Computed values

V_Si near the interface in SiO₂/4H-SiC model 3, with SiO₂ on both polar faces, interface 1: SiO₂ on the (0001) Si-polar face of 4H-SiC, site 3.2 Å into the 4H-SiC, 4 C neighbours by r2SCAN (remark: one site in one model; one charge is only metastable; the same calculation in HSE06 missed its lab check) => transition level above valence band of 4H-SiC (-3/-4) 2.94 eV